RbLiCdTe2 (space group No. 119) | DFT (PBEsol) | c13 11.17 GPa | c33 33.02 GPa | c44 7.36 GPa | Poisson's ratio (Voigt–Reuss–Hill average) 0.280 | polycrystalline longitudinal sound velocity 2.658 km/s | polycrystalline shear wave velocity 1.470 km/s